N12 gives Ag substituting for Cu in CuTa2O6 (Imm2) (1 in 4) (remark: doubtful: the moment doesn't fit the electron count, so bands are partly filled on this k-mesh) a net spin magnetic moment per cell of 1.021 μB and a maximum local spin moment of 0.504 μB. PBEsol gives a neutral Cl vacancy (next to 1 Mn) in NaTl2MnCl6 (I4/m) (30-atom cell) a net spin magnetic moment per cell of 13 μB and a maximum local spin moment of 3.932 μB.